{"formula": "film of WNi4 on silicon(111)", "xc": "r2SCAN", "interfacial energy [J/m²]": -0.70}
{"formula": "film of titanium digermanide on boron arsenide (110)", "xc": "r2SCAN", "interfacial energy [J/m²]": 0.94}
{"formula": "Cu2CdSiTe4(001) deposited on Ca4P2O(001)", "xc": "r2SCAN+rVV10 with HSE06 band edges", "VBO (film relative to the substrate) [eV]": 0.13, "CBO (film relative to the substrate) [eV]": -0.76}
{"formula": "I-42d CdGeAs2(110) on I-42d MgGeAs2(110)", "xc": "r2SCAN+rVV10", "remark": "not checked against measurements", "VBO (film relative to the substrate) [eV]": 0.33, "CBO (film relative to the substrate) [eV]": -0.77}
{"formula": "PtZn on ZnSe(110)", "xc": "r2SCAN with HSE06 band edges", "remark": "this method failed its lab check", "Ec − EF at the interface [eV]": 1.23, "EF − Ev at the interface [eV]": 1.06}
{"formula": "film of tantalum on gallium nitride (000-1)", "xc": "r2SCAN with HSE06 band edges", "remark": "this method failed its lab check", "Ec − EF at the interface [eV]": 1.01, "EF − Ev at the interface [eV]": 2.15}
{"formula": "triclinic HZO(110) [baddeleyite (110)] deposited on tellurium(10-10)", "xc": "r2SCAN+rVV10 with HSE06 band edges", "VBO (film relative to the substrate) [eV]": -2.38, "CBO (film relative to the substrate) [eV]": 2.58}
{"formula": "a-Ga2O3/gallium phosphide insulator-semiconductor interface", "xc": "r2SCAN", "remark": "a learned potential made the glass; this method failed its lab check", "ρ (insulator) [g/cm3]": 4.987, "electronic dielectric constant of the gate insulator": 3.396}
{"formula": "a-BGaO3/gallium nitride insulator-semiconductor interface", "xc": "r2SCAN with hybrid band edges", "remark": "a learned potential made the glass; this method failed a lab check: barrier for electrons", "CBO (insulator relative to the semiconductor) [eV]": 2.192}
{"formula": "bilayer InGaS3", "xc": "r2SCAN+rVV10", "remark": "this method failed a lab check: work of separation", "work of adhesion (Wad) [J/m²]": 0.261}
{"formula": "interface between aluminum(111) and rock salt-type potassium bromide (001)", "xc": "r2SCAN+rVV10", "remark": "this method failed a lab check: a work of adhesion's change between two substrates", "separation work [J/m²]": 0.27, "adhesion work (no more than twice the surface energy of the metal) [J/m²]": 0.27, "wetting angle [degrees]": 138}
{"formula": "ErMg(100) on Ga2AsP(100) [zincblende (110)]", "xc": "r2SCAN+rVV10", "minimum interfacial distance [Å]": 2.59, "interface dipole [eV]": -1.56}